DFT results

| Formula | Symmetry | Theory | Result |
|---|---|---|---|
| LuCu<sub>2</sub>Ge<sub>2</sub> | I4/mmm | DFT (r2SCAN) | density 9.19 g/cm³; energy above competing phases 6 meV/atom; cohesive energy 4.44 eV/atom; states at Fermi level 0.18 per eV per atom |
| Th<sub>2</sub>CP | R-3m | DFT (r2SCAN) | net moment 0.00 μB/atom |
| YBiO2Cl2 | P4/nmm | r2SCAN, of the electrons alone, at long wavelengths | birefringence 0.197; refractive index 2.207 |
| Te<sub>3</sub>O<sub>7</sub> | P-1 | r2SCAN+rVV10 | volume 15.0 Å³/atom |
| Yb<sub>3</sub>AuIn<sub>3</sub>Ge<sub>2</sub> | P-62m | DFT (r2SCAN) | energy of formation -0.71 eV/atom |
| Te<sub>2</sub>O<sub>5</sub> | P2<sub>1</sub> | DD-RSH-CAM with spin-orbit coupling | calculated band gap 4.26 eV |
| Nb<sub>2</sub>WHTe<sub>6</sub> | Cm | DFT (r2SCAN) | energy of formation -0.40 eV/atom |
| LuAcS<sub>3</sub> | Pnma | hybrid DFT (HSE06) | calculated band gap 1.51 eV |